Computed values

1. RhPt (R$\bar{3}$m): r2SCAN meta-GGA zz component of the Pt electric-field-gradient tensor in its principal axis system 5.56 ×10²¹ V/m², EFG asymmetry (Pt) 0.00
2. IrCuZn$_2$ (I4/mmm): r2SCAN meta-GGA zz component of the Ir electric-field-gradient tensor in its principal axis system 11.2 ×10²¹ V/m², EFG asymmetry (Ir) 0.00, Ir NQCC (absolute value) 221 MHz, highest nuclear quadrupole resonance frequency of iridium 111 MHz
3. LiSr3AuO6 (R-3c): r2SCAN meta-GGA zz component of the Au electric-field-gradient tensor in its principal axis system -1.32 ×10²¹ V/m², EFG asymmetry (Au) 0.00, Au NQCC (absolute value) 17.4 MHz, highest nuclear quadrupole resonance frequency of gold 8.71 MHz
4. Ho$_3$Os (Pnma): r2SCAN meta-GGA zz component of the Os electric-field-gradient tensor in its principal axis system 13.9 ×10²¹ V/m², EFG asymmetry (Os) 0.14, Os NQCC (absolute value) 289 MHz, highest nuclear quadrupole resonance frequency of osmium 145 MHz